- La2Co3 (Cmce, No. 64), +2% (001) biaxial strain: GGA-PBEsol largest La–ligand distance in the first coordination shell 3.674 angstrom, (001) out-of-plane strain -3.602 %
- LaScS3 (Pnma, No. 62), -1.5% (010) biaxial strain: GGA-PBEsol largest La–ligand distance in the first coordination shell 3.314 angstrom, (010) out-of-plane strain 1.243 %
- LaNiGa2 (Cmmm), at 6 GPa: GGA-PBEsol largest La–ligand distance in the first coordination shell 3.275 angstrom, (V − V_0)/V_0 -5.549 %
- LaZn2 (Imma), +1.6% biaxial strain in the (001) plane: r²SCAN largest La–ligand distance in the first coordination shell 3.941 angstrom, (001) out-of-plane strain -2.355 %
- KLaSiS4 (P21/m), -0.5% uniaxial strain along [100]: r²SCAN largest La–ligand distance in the first coordination shell 2.986 angstrom, strain averaged over the two transverse directions 0.138 %
- LaY3Pt4Bi4 (Cm, No. 8), +2.4% (001) biaxial strain: GGA-PBEsol largest La–ligand distance in the first coordination shell 3.016 angstrom, (001) out-of-plane strain -2.029 %
- La2Y3LuO9 (Cm, No. 8), -2% (100) biaxial strain: GGA-PBE largest La–ligand distance in the first coordination shell 2.889 angstrom, (100) out-of-plane strain 2.220 %
- NaLaZr2O6 (Imm2, No. 44): GGA-PBEsol largest La–ligand distance in the first coordination shell 2.443 angstrom
- LaBrCl2 (Pm, No. 6), uniaxially strained by -1.5% along [100]: GGA-PBEsol largest La–ligand distance in the first coordination shell 3.098 angstrom, strain averaged over the two transverse directions 0.393 %
- La4Y2O9 (C2/m, No. 12), -2.25% (100) biaxial strain: r²SCAN largest La–ligand distance in the first coordination shell 2.994 angstrom, (100) out-of-plane strain 2.712 %
- LiLaIn6 (P4/mmm), +2% uniaxial strain along [110]: GGA-PBEsol largest La–ligand distance in the first coordination shell 3.352 angstrom
- LaSO (Cmce, No. 64): r²SCAN largest La–ligand distance in the first coordination shell 2.430 angstrom